Calculated properties

Compound & Symmetry & Case & Method & Remark & Result \\
\hline
ZrSn5N8 & R-3m & - & PET-OMat-S (machine-learned potential) & - & B0 160 GPa \\
CoZr₄N₅ & I4/m & - & optB88-vdW & not the ground state & magnetization M 0.24 μB per atom \\
HfZr₂SiO₈ & Pmmn & - & PBEsol & - & CBM effective mass 0.94 m₀ \\
TiSiGe & Fdd2 & +2% uniaxial strain along [100] & r2SCAN & doubtful & ΔE vs. the undeformed cell 4.043 meV per atom \\